(101)-oriented α-cristobalite SiO2 with a single-silanol surface concentration of 4.9 × 10¹⁴ cm⁻², O atom (in F4HO2W; bonded to O and W) of the adsorbed product of the step O-WF5* + H2O2 → O-WF4(OOH)* + HF (earlier: WF6 binds at O-H and loses F as HF), coverage 0.61 per nm² by r2SCAN on r2SCAN+rVV10 geometries (remark: the product may have lower forms; less sure, as electrons probably drifted into a level that the hole pulls down) => O Bader charge (core-hole state, incl. hole charge) -0.33 e, screening electrons gained by the adsorbate with the core hole (Bader count, which overstates charge transfer) 0.19
zincblende carborundum, Pt(Si), 3C polytype, charge -1, spin 3/2, about Td symmetry, nucleus: Si with 4 C at 1.85 to 1.90 Å, 3.1 Å from the atom with the most spin, mean of 12 alike by hybrid DFT (HSE06) (remark: the isotropic part lacks core polarization) => weakest principal silicon-29 hyperfine coupling 0.05 MHz, ²⁹Si A-tensor principal component of second-largest magnitude 0.11 MHz, ²⁹Si principal hyperfine coupling constant of largest magnitude -0.55 MHz
tetragonal rutile stannic oxide, Zn(Sn)–Nb(Sn), charge +1, spin 1, about C1 symmetry, nucleus: Sn with 6 O at 2.02 to 2.20 Å, 4.93 Å from the atom with the most spin by PBEsol on HSE06 geometries (remark: not a gapped ground state in this method; the isotropic part lacks core polarization) => a_iso(¹¹⁹Sn) 96.4 MHz, anisotropic ¹¹⁹Sn hyperfine coupling constant b (A∥ = a + 2b) 1.71 MHz
CH2C(O)CHC(CH)O on Rh(100) by rev-vdW-DF2 (remark: this method missed its lab check) => formation energy taking CH4(g), H2O(g) and H2(g) as reference states 4.66 eV
corundum (aluminium oxide), O(i)–Ga(Al), charge +1, spin 1/2, about C1 symmetry, nucleus: O with 3 Al at 1.87 to 2.01 Å and 1 Ga at 2.06 Å, 3.39 Å from the atom with the most spin by hybrid DFT (HSE06) => principal component of A(¹⁷O) with the smallest absolute value -4.33 MHz, principal component of A(¹⁷O) with the second-largest magnitude -4.36 MHz, largest-magnitude principal value of the ¹⁷O hyperfine tensor -20.4 MHz, core contribution to the ¹⁷O Fermi contact term 4.19 MHz
interstitial H in amorphous In-Ga-Zn oxide (In:Ga:Zn = 10:1:1), 177-atom sample no. 2 by DD-PBE0 + transition-state theory with r2SCAN prefactors (remark: a learned potential made the glass; the activation energy is too high, to judge by measurements) => common logarithm of the defect's diffusion coefficient in cm² s⁻¹, charge state +1, 100 °C -19.7, common logarithm of the defect's diffusion coefficient in cm² s⁻¹, charge state +1, 200 °C -15.8, common logarithm of the defect's diffusion coefficient in cm² s⁻¹, charge state +1, 300 °C -13.2, common logarithm of the defect's diffusion coefficient in cm² s⁻¹, charge state +1, 400 °C -11.4
TiN [Fm-3m], C migration by the interstitial mechanism, at rest C takes a site of N and pushes that atom out, at the highest saddle for diffusion in three dimensions, C next to 2 N by DFT (r2SCAN) => net Bader charge of carbon -0.23 e, volume of the C atom's Bader basin 6.1 Å³
amorphous In-Ga-Zn oxide (In:Ga:Zn = 3:2:1), O atom (bonded to 2 In, 1 Ga and 1 Zn; 3.63 Å from the defect) at interstitial H (charge -1; as a hydroxyl; nearest metals In at 2.6 Å, In at 2.6 Å, Ga at 2.7 Å, In at 2.7 Å and Ga at 3.0 Å) by HSE06 on r2SCAN geometries (remark: such values missed their lab check; a learned potential made the glass; it may ionize in a larger cell; metals trap two of the electrons, and in HSE06 such forms are almost never as stable as charge +1) => ¹⁷O quadrupole coupling C_Q (eQV_zz/h) -2.65 MHz
reaction Ti(CH3NCH2)(N(CH3)2)Cl2* → Ti(N(CH3)2)Cl2* + CH3NCH2* on Si-terminated C49-TiSi2(021) (axes a < c < b) by rev-vdW-DF2 (remark: this method puts whole depositions too far uphill) => reaction energy relative to isolated adsorbed species, without coadsorbate interactions 0.23 eV
CH3CH2OH* → CH2CH2OH* + H* on Ru(0001) with 3.1 Me-amd per nm², 1.59 nm² cell, Me-amd: N,N'-dimethylacetamidinate by r2SCAN+rVV10//rev-vdW-DF2 (remark: the same calculation in rev-vdW-DF2 missed its lab check on clean surfaces' barriers; it binds differently on the clean surface; the clean surface's cell may differ in width) => transition-state destabilisation relative to the clean surface, both energies referenced to the gas (positive = less stable) 0.85 eV
Si–H bond cleavage in the silicon cluster model Si(SiH3)2F-H by NH2O⁻ in aqueous solution, 3 further explicit waters, etchant at 1 mol/L, associative path by ωB97M-V/SMD//B3LYP-D4 (remark: this method missed its lab check) => Gibbs energy change ΔG for forming the prereaction complex from the separated reactants at 25 °C 21.5 kJ mol⁻¹, ΔG for forming the first intermediate, an adduct, from the separate reactants at 25 °C -29.8 kJ mol⁻¹, ΔG‡(TS2) with respect to the separated reactants for Si–O bond formation at 25 °C 12.9 kJ mol⁻¹, Gibbs free energy of the second intermediate (adduct) relative to the separated reactants at 25 °C -6.5 kJ mol⁻¹, relative free energy of TS3 with respect to the isolated reactants (Si-H scission and H transfer, at 25 °C) 31.0 kJ mol⁻¹, free energy of the product complex with respect to the isolated reactants at 25 °C -116.4 kJ mol⁻¹
anatase-type TiO2 with a clean exposed (101) plane, ordered monolayer of the thiol C6H6S (R-SH → RS* + H*, R = phenyl, H* on a surface anion), 5.17 molecules per nm², 2 per cell by rev-vdW-DF2 (remark: this kind of calculation missed its lab check; such changes were mostly too negative; not every molecule is bonded to the surface; protons moved, so the layer isn't quite the equation's product) => change in work function after coating, taken as the vacuum-level step with band bending neglected -1.34 eV
amorphous-phase InGaZnO4, reaction In-O + NH3 → In-NH2 + H-O of one molecule with one In-O bond, at one 2.14 Å bond picked as typical, with the attacked In bonded to 6 O, and the leaving O to 1 Ga and 2 In at angles of 120° and 131° to the bond by transition-state theory on r2SCAN+rVV10 (remark: not checked against measurements; a learned potential made the glass; other bonds change too; rough, as the saddle's unstable mode wasn't resolved; no tunnelling or back reaction) => log10 of the pre-exponential factor in s⁻¹ at 25 °C, including the zero-point contribution 14.6, log10 of the pre-exponential factor in s⁻¹ at 400 °C, including the zero-point contribution 13.5, log10 of the pre-exponential factor in s⁻¹ at 900 °C, including the zero-point contribution 13.2
reaction Zr(MeCp)2* + H* → Zr(MeCp)* + MeCpH* on Si-terminated ZrSi2(021) (axes c < a < b), MeCpH: 1-methylcyclopentadiene by r2SCAN+rVV10//rev-vdW-DF2 (remark: this method puts whole depositions too far uphill) => reaction energy relative to isolated adsorbed species, without coadsorbate interactions -0.21 eV
hafnium metal (Hf) [P63/mmc], vacancy-mediated Sb diffusion, on Hf's site, paired with a vacancy of Hf by optB86b-vdW on r2SCAN geometries (remark: not checked against measurements) => migration energy in the (001) plane 0.92 eV, upper bound on the 3D migration barrier 1.12 eV, peak energy of the highest impurity–vacancy exchange step, measured from the most strongly bound impurity–vacancy pair 0.88 eV, impurity–vacancy binding energy (positive if attractive) 0.25 eV
amorphous In-Ga-Zn oxide (In:Ga:Zn = 4:1:1), O atom (bonded to 4 In; 3.52 Å from the defect) at an O vacancy with one H 4.0 Å away (charge -1; as H on metal; the missing O was bonded to 4 In; the metals nearest to the vacant site are In at 1.7 Å, In at 1.9 Å, In at 2.0 Å, Zn at 3.7 Å and Ga at 3.8 Å) by DFT (r2SCAN) (remark: such values missed their lab check; a learned potential made the glass; metals trap two of the electrons, and in HSE06 such forms are almost never as stable as charge +1) => ¹⁷O quadrupole coupling C_Q (eQV_zz/h) 2.56 MHz, electric field gradient asymmetry parameter 0.67
the reaction BH3* → BH2* + H* on Ir(111) precovered with 7.8 Cl per nm², 1.03 nm² cell by optB88-vdW//rev-vdW-DF2 (remark: the same calculation in rev-vdW-DF2 missed its lab check on clean surfaces' barriers; the search may have missed a lower arrangement of the layer; the saddle is mainly another motion than the bond's breaking; the clean surface's value is doubtful; further bonds break past the saddle) => transition-state destabilisation relative to the clean surface, both energies referenced to the gas (positive = less stable) 0.96 eV
short-circuited W(110)/HfO2(001)/W(110) capacitor with a polar Pca2_1 film, 8 cation planes thick, bcc W strained to fit the film, abrupt single-domain model, polarization counted from cubic fluorite, with 1/2 H added for each outermost cation at its top interface by PBEsol on r2SCAN+rVV10 geometries (remark: not checked against measurements; such voltages were far off in lab checks, mostly with the wrong sign) => built-in voltage V_bi (top minus bottom electron barrier, D = 0) 0.01 V
an O vacancy near the interface of amorphous Al2O3 on SnO(001), 6.1 Å into the amorphous Al2O3 from interface 2, at a site bonded to 3 Al by TASK (remark: one site in one model; one charge is only metastable; not converged with the cell's size; the same calculation in HSE06 missed its lab check) => Fermi level position above the SnO VBM where the stable charge state changes between +1 and 0 -0.34 eV
Al2O3 on 4H-SiC(0001), Al atom (bonded to 2 O at 1.74 to 1.78 Å and 1 C at 1.90 Å; 2.9 Å from the defect's centre; 0.4 Å into the amorphous Al2O3 from the interface at the C face (000-1) of 4H-SiC) at an O vacancy (charge +2; 1.8 Å into the amorphous Al2O3 from the interface at the C face (000-1) of 4H-SiC) in a stack by r2SCAN ΔSCF on HSE06 geometries (remark: atoms' shifts narrowly missed their lab check; one small model of the interface; includes a wider rearrangement of the stack; atoms move off their sites; the frozen core made Al's shifts 12% off in test molecules) => Al 2p core-level shift with respect to the mean binding energy in the interior of a-Al2O3 without the defect 0.14 eV
monoclinic zirconium oxide, Y(Zr), charge 0, spin 1/2, about C1 symmetry, nucleus: Zr with 7 O at 2.06 to 2.19 Å, 2.19 Å from the atom with the most spin by PBEsol on HSE06 geometries (remark: a lower, rearranged state exists; the isotropic part lacks core polarization) => Zr-91 spin-dipolar hyperfine constant A_dip (A∥ = A_iso + 2A_dip) 0.25 MHz
OH-terminated m-HfO2(-111) (terminal OH: 2.3 nm⁻², bridging OH: 2.3 nm⁻²), surface Hf atom (bonded to 7 O and H; 2.0 Å below the adsorbate-free surface's top heavy atom) beside intact adsorbed SiH3(NMe2), coverage 0.76 per nm² by r2SCAN ΔSCF on r2SCAN+rVV10 geometries (remark: its lab check passed, but had no case like this; less sure for a transition metal in a compound) => Hf 4f7/2 chemical shift referenced to the substrate's own Hf 4f7/2 line 0.12 eV, initial-state part of BE(Hf 4f7/2) − BE(substrate Hf 4f7/2) 0.12 eV, Hf 4f7/2 XPS shift due to final-state effects, measured from the substrate's own peak 0.00 eV
ZnO, layered hexagonal, buckling suppressed by constraint, cation-site dopants Na (4.17%) and B (4.17%), stress-free, one quasi-random Zn44Na2B2O48 cell by DFT (PBEsol) (remark: not checked against measurements) => lattice parameter a 3.376 Å, c-axis length 4.570 Å
rhenium (Re) [P63/mmc], vacancy-mediated Ge diffusion, on Re's site, paired with a vacancy of Re by RPBE on r2SCAN geometries (remark: the same calculation in r2SCAN missed its lab check on differences between solutes) => diffusion activation energy at the equilibrium vacancy concentration 4.42 eV, diffusion activation energy at constant vacancy concentration 1.29 eV